Computed values

When CdHg4Te5 (Imm2) is calculated with PET-MAD-S 1.6 (machine-learned potential), the cell volume per atom is 35.5 Å3/atom.
When CuGaHf4 (P4/mcc) is calculated with PET-OMat-S (machine-learned potential) (remark: without LO-TO splitting), the highest-frequency Γ mode without LO–TO splitting is 239 cm-1.
When AlSbTi4 (110) (C2/m) (6.8 Å film) is calculated with r2SCAN meta-GGA, the electronic density of states near the Fermi level (within about 0.2 eV) is 1.031 states/eV per atom.
When vanadium substituting for W in GaO5SrW (C2/c) (1 in 4) is calculated with GGA-PBEsol, the electronic density of states near the Fermi level (within about 0.4 eV) is 0.305 states/eV per atom, the spin polarization P close to the Fermi level is 31.63 %, the net magnetic moment of the simulation cell (spin only) is 2.679 μ_B and the max. atomic spin moment ms is 1.220 μ_B.
When Ba2GaSe (Cmcm) is calculated with GGA-PBEsol, the formation enthalpy is -1.19 eV/atom.
We ran GGA-PBEsol on the (11-20) surface of CsCrSe2 (R-3m) (7.7 Å film) and found that its max. atomic spin moment ms is 3.066 μ_B.
We ran AM05 on Re substituting for Ti in B11 TiAu (P4/nmm) (1 in 16) (remark: doubtful: it includes the strain energy of another functional's geometry) and found that its substitution energy is 1.58 eV.
We ran GGA-PBEsol on the neutral Ar interstitial in GaSb (32-atom cell, Sb-rich) and found that its formation energy is 2.89 eV.
We ran HSE06 hybrid DFT on CCsF3O (P2_1/c) and found that its theoretical largest gap near EF is 7.717 eV and its theoretical E_LUMO − E_HOMO is 7.717 eV.
We ran MACE-MPA-0 (machine-learned potential) on Ru substituting for Co in AlCoMn2 (F-43m) (1 in 8) and found that its substitution energy is 0.19 eV.
We ran MACE-MPA-0 (machine-learned potential) on Mg substituting for Ir (site 1 of 2) in FeIr3 (P4/mmm) (1 in 24) and found that its substitution energy is -0.08 eV.
When Co substituting for Ti in HfGa2-type Al2Ti (1 in 8) is calculated with GGA-PBEsol, the electronic density of states near the Fermi level (within about 0.4 eV) is 0.519 states/eV per atom, the spin polarization P close to the Fermi level is -1.81 %, the net magnetic moment of the simulation cell (spin only) is 0.446 μ_B and the max. atomic spin moment ms is 0.282 μ_B.
We ran GGA-PBEsol on Cd substituting for Sc (site 2 of 2) in GaInN3Sc (P3m1) (1 in 6) and found that its substitution energy is 5.75 eV.
When NbTi (110) (P4/mmm) (9.7 Å film) is calculated with HSE06 hybrid DFT, the electronic density of states near the Fermi level (within about 0.2 eV) is 1.151 states/eV per atom.
We ran HISS on AlC2Mn4Sn (11-20) (P-6m2) (7.3 Å film) (remark: not the ground state) and found that its magnetization M is 1.54 μB/atom.
When Au2Se4SiSr (100) (I222) (16.4 Å film) is calculated with r²SCAN+D4, the electron affinity (EA) is 3.83 eV.
We ran HSE06 hybrid DFT on Si substituting for Al (next to 7 Al, 3 Ir and 1 V) in Al8Ir2V (Immm) (1 in 32) and found that its electronic density of states near the Fermi level (within about 0.4 eV) is 0.109 states/eV per atom.
When AlAu2Sc3Zn3 (Cm) is calculated with r2SCAN meta-GGA, the formation enthalpy is -0.63 eV/atom.
We ran GGA-PBEsol on a neutral I-site vacancy (site 3 of 3) in I5KRb4 (Immm) (30-atom cell, from the pure elements) and found that its formation energy is 3.67 eV.
When Co2Ir3RhRu4 (C2) is calculated with PET-OMat-S (machine-learned potential), the incompressibility is 269 GPa.
We ran r2SCAN meta-GGA on the neutral N interstitial in Au3Cr (I4/mmm) (32-atom cell, Au-rich) (remark: doubtful) and found that its formation energy is 2.33 eV.
We ran r2SCAN meta-GGA on W substituting for Ta (site 2 of 2) in Nb3P4Ta (Cm) (1 in 4) and found that its substitution energy is 1.17 eV.
When AsCaMg2Sb (11-20) (P3m1) (13.5 Å film) is calculated with r2SCAN meta-GGA, the electron affinity (EA) is 2.95 eV.
We ran HSE06 hybrid DFT on GeNbRu (11-20) (P-6m2) (8.5 Å film) and found that its theoretical band gap Eg is 0.00 eV.
We ran GGA-PBEsol on the (100) surface of Co3Cu4 (I4mm) (5.0 Å film) and found that its magnetization M is 0.75 μB/atom.
When Rh2Ta (100) (Cmmm) (3.9 Å film) is calculated with DFT-LDA, the workfunction is 4.69 eV.
We ran r²SCAN+SOC on Ta substituting for Ti (next to 6 Ga, 2 Ti and 4 Zn) in Ga5Ti5Zn2 (C2/m) (20% Ta) and found that its electronic density of states near the Fermi level (within about 0.4 eV) is 0.507 states/eV per atom.
We ran HSE12 on BIrNSr (100) (P4/nmm) (9.4 Å film) (remark: doubtful: it includes the strain energy of another functional's geometry) and found that its surface energy γ is 1.56 J/m2.
When a film with its surfaces parallel to the (001) planes of Co2Mn3 (about 9 Å thick ({11-21} on the underlying hexagonal axes), with Ir for the outermost Co) is calculated with GGA-PBEsol (remark: doubtful), the average nearest-neighbour interatomic distance is 2.321 Å, the geometric thickness (center to center of the outermost atoms) is 8.054 Å and the nearest-neighbor distance between a substituted site and the rest of the film is 2.283 Å.
We ran r²SCAN+rVV10 on CoCr2Se4 (110) (C2/m) (10.2 Å film) and found that its workfunction is 5.26 eV.
We ran GGA-PBEsol on Al2BaPt2 (P4/nmm) (remark: without LO-TO splitting) and found that its highest-frequency Γ mode without LO–TO splitting is 297 cm-1.
We ran HSE06 hybrid DFT on BaKSb (P31m) and found that its theoretical largest gap near EF is 1.209 eV and its theoretical E_LUMO − E_HOMO is 1.209 eV.